{"formula": "Pd5Se", "sg": "C2/m", "case": "(100) surface, 7.7 Å film", "xc": "r²SCAN", "density of states N(E) averaged over approximately EF ± 0.2 eV [states/eV per atom]": 0.865}
{"formula": "(111) cubic B1 Ca2 Rh6 surface", "sg": "Fm-3m, cubic", "case": "slab thickness = 18.7 Å", "xc": "HSE", "density of states N(E) averaged over approximately EF ± 0.2 eV [states/eV per atom]": 0.521}
{"formula": "LaGaSe2", "sg": "Cmcm", "case": "(001) surface, 8.4 Å film", "xc": "GGA-PBEsol", "density of states N(E) averaged over approximately EF ± 0.2 eV [states/eV per atom]": 0.432}
{"formula": "Ru2 Si2 Yb1", "case": "slab model of the (100) surface, thickness ~8 Å, Fe replacing the outermost Ru atoms", "xc": "HSE", "remark": "doubtful", "density of states N(E) averaged over approximately EF ± 0.2 eV [states/eV per atom]": 0.241}
{"formula": "monoclinic Ca3 Ge4 Ir2", "sg": "C2/m, monoclinic", "xc": "GGA-PBEsol", "density of states N(E) averaged over approximately EF ± 0.2 eV [states/eV per atom]": 0.421, "isotropic shear modulus μ (Hill approximation) [GPa]": 43.80, "Young's modulus (Voigt–Reuss–Hill average) [GPa]": 110.7, "ν (Hill average)": 0.264, "polycrystalline longitudinal sound velocity [km s⁻¹]": 4.333, "transverse sound velocity vt of the polycrystalline aggregate [km s⁻¹]": 2.454}
{"formula": "(010) orthorhombic In2 Ir1 La1 surface", "sg": "Cmcm, orthorhombic", "case": "slab thickness = 15.3 Å", "xc": "r²SCAN", "density of states N(E) averaged over approximately EF ± 0.2 eV [states/eV per atom]": 0.511}
{"formula": "Ta2WMo6", "sg": "C2/m", "case": "(001) surface, 9.8 Å film", "xc": "GGA-PBEsol", "density of states N(E) averaged over approximately EF ± 0.2 eV [states/eV per atom]": 0.791}
{"formula": "TiRuRhZn", "case": "(110) film, about 9 Å thick, with Ir for the outermost Rh", "xc": "vdW-DF-cx", "density of states N(E) averaged over approximately EF ± 0.2 eV [states/eV per atom]": 0.695}
{"formula": "PdNiGe", "sg": "P-62m", "xc": "HSE", "density of states N(E) averaged over approximately EF ± 0.2 eV [states/eV per atom]": 0.205}
{"formula": "tetragonal Fe5 Ni2 Pd1 Pt2", "sg": "P4/mmm, tetragonal", "xc": "HSE", "density of states N(E) averaged over approximately EF ± 0.2 eV [states/eV per atom]": 0.423, "spin polarization P close to the Fermi level [%]": -51.45, "highest spin magnetic moment among all atomic sites [Bohr magnetons]": 3.405}
{"formula": "RhPt2Ni2Al5", "sg": "P4/mmm", "case": "(110) surface, 8.3 Å film", "xc": "GGA-PBEsol", "density of states N(E) averaged over approximately EF ± 0.2 eV [states/eV per atom]": 0.416}
{"formula": "(001) monoclinic Al2 Co2 Ni3 surface", "sg": "C2/m, monoclinic", "case": "slab thickness = 11.2 Å", "xc": "HSE", "remark": "doubtful: the run may have ended in a false, metastable or unconverged electronic or spin state", "density of states N(E) averaged over approximately EF ± 0.2 eV [states/eV per atom]": 0.292, "spin polarization P close to the Fermi level [%]": -1.51, "highest spin magnetic moment among all atomic sites [Bohr magnetons]": 2.089}
{"formula": "(001) η-AuSn4 surface", "sg": "Ccce, orthorhombic", "case": "slab thickness = 9.8 Å", "xc": "r²SCAN", "remark": "doubtful", "density of states N(E) averaged over approximately EF ± 0.2 eV [states/eV per atom]": 0.398}
{"formula": "As1 Ir1 Sb1", "case": "slab model of the (001) surface, around 9 Å in thickness, indices relative to the ordered structure's axes, outermost As exchanged for P", "xc": "GGA-PBEsol", "density of states N(E) averaged over approximately EF ± 0.2 eV [states/eV per atom]": 0.421}
{"formula": "orthorhombic Pt1 Ta8", "sg": "Fmmm, orthorhombic", "xc": "HSE", "density of states N(E) averaged over approximately EF ± 0.2 eV [states/eV per atom]": 0.659}
{"formula": "(100) orthorhombic Ba1 Ge1 Ni1 surface", "sg": "Pnma, orthorhombic", "case": "slab thickness = 11.7 Å", "xc": "DFT-LDA", "density of states N(E) averaged over approximately EF ± 0.2 eV [states/eV per atom]": 0.785}
{"formula": "1T-PdSe2", "sg": "P-3m1", "case": "sheet, 2 layers", "xc": "rVV10", "density of states N(E) averaged over approximately EF ± 0.2 eV [states/eV per atom]": 0.463}
{"formula": "(010) orthorhombic Ru1 Si1 Ti1 surface", "sg": "Pnma, orthorhombic", "case": "slab thickness = 7.9 Å", "xc": "HSE", "density of states N(E) averaged over approximately EF ± 0.2 eV [states/eV per atom]": 0.525}
{"formula": "(001) tetragonal Ni4 Sn6 Y1 surface", "sg": "I-42m, tetragonal", "case": "slab thickness = 4.6 Å", "xc": "HSE12s", "density of states N(E) averaged over approximately EF ± 0.2 eV [states/eV per atom]": 0.406}
{"formula": "(101) tetragonal Au1 Zr1 surface", "sg": "P4/mmm, tetragonal", "case": "slab thickness = 9.8 Å", "xc": "HSE", "density of states N(E) averaged over approximately EF ± 0.2 eV [states/eV per atom]": 1.004}
{"formula": "(110) tetragonal C1 Hf4 N1 surface", "sg": "I41md, tetragonal", "case": "slab thickness = 10.7 Å", "xc": "vdW-DF2", "density of states N(E) averaged over approximately EF ± 0.2 eV [states/eV per atom]": 0.694}
{"formula": "Ag1 Mg1 Sr1", "case": "slab model of the (100) surface, ≈9-Å-thick layer, indices in the ordered crystal's lattice basis", "xc": "BLYP", "density of states N(E) averaged over approximately EF ± 0.2 eV [states/eV per atom]": 0.567}
{"formula": "ScRhAu2", "sg": "I-4m2", "case": "(100) surface, 4.0 Å film", "xc": "HSE", "remark": "doubtful", "density of states N(E) averaged over approximately EF ± 0.2 eV [states/eV per atom]": 0.299}
{"formula": "Al2 Ru3 W1", "case": "slab model of the (110) surface, film thickness ~8 Å, {110}-oriented with respect to the parent cubic axes", "xc": "r²SCAN", "density of states N(E) averaged over approximately EF ± 0.2 eV [states/eV per atom]": 0.562}
{"formula": "AgCu5", "sg": "Cmmm", "case": "(010) surface, 21.9 Å film", "xc": "BEEF-vdW", "remark": "doubtful", "density of states N(E) averaged over approximately EF ± 0.2 eV [states/eV per atom]": 0.254}
{"formula": "(10-10) hexagonal Ir1 V3 Zr2 surface", "sg": "P63/mmc, hexagonal", "case": "slab thickness = 13.3 Å", "xc": "HSE12s", "density of states N(E) averaged over approximately EF ± 0.2 eV [states/eV per atom]": 0.842}
{"formula": "trigonal Bi2 Hg1", "sg": "P-3m1, trigonal", "xc": "OFR2", "density of states N(E) averaged over approximately EF ± 0.2 eV [states/eV per atom]": 0.275}
{"formula": "orthorhombic Pt5 Rh1", "sg": "Cmmm, orthorhombic", "xc": "GGA-PBEsol", "density of states N(E) averaged over approximately EF ± 0.2 eV [states/eV per atom]": 1.823, "isotropic shear modulus μ (Hill approximation) [GPa]": 85.82, "Young's modulus (Voigt–Reuss–Hill average) [GPa]": 234.3, "ν (Hill average)": 0.365, "polycrystalline longitudinal sound velocity [km s⁻¹]": 4.471, "transverse sound velocity vt of the polycrystalline aggregate [km s⁻¹]": 2.062}
{"formula": "Ni1 Ru1 Si1", "case": "slab model of the (001) surface, around 10 Å in thickness, indices relative to the ordered structure's axes, outermost Ni exchanged for Co", "xc": "HISS", "density of states N(E) averaged over approximately EF ± 0.2 eV [states/eV per atom]": 0.276, "spin polarization P close to the Fermi level [%]": -6.09, "highest spin magnetic moment among all atomic sites [Bohr magnetons]": 1.929}
{"formula": "(11-20) hexagonal N1 Pd1 Ti2 surface", "sg": "P63/mmc, hexagonal", "case": "slab thickness = 4.4 Å", "xc": "r²SCAN+D3(BJ)-ATM", "density of states N(E) averaged over approximately EF ± 0.2 eV [states/eV per atom]": 0.755}
{"formula": "tetragonal Al1 Cu1 Pt2", "sg": "I4/mmm, tetragonal", "xc": "optB88-vdW", "density of states N(E) averaged over approximately EF ± 0.2 eV [states/eV per atom]": 0.235, "average Fermi velocity [10⁵ m/s]": 9.671}
{"formula": "(100) tetragonal As2 La1 Ni1 surface", "sg": "P4/nmm, tetragonal", "case": "slab thickness = 5.9 Å", "xc": "r²SCAN", "density of states N(E) averaged over approximately EF ± 0.2 eV [states/eV per atom]": 0.811}